Computed values

Calculations on Ni₂IrSi [No. 123] with r2SCAN meta-GGA yield an interband imaginary permittivity ε″ at 3 eV of 16 and an interband imaginary permittivity ε″ at 5 eV of 7.8.
With r2SCAN meta-GGA, we obtain for NaClF₅ [No. 63] an interband imaginary permittivity ε″ at 0.5 eV of 0.00, an interband imaginary permittivity ε″ at 0.75 eV of 0.00, an interband imaginary permittivity ε″ at 1 eV of 0.00, an interband imaginary permittivity ε″ at 1.25 eV of 0.00, an interband imaginary permittivity ε″ at 1.5 eV of 0.00 and an interband imaginary permittivity ε″ at 2 eV of 0.03.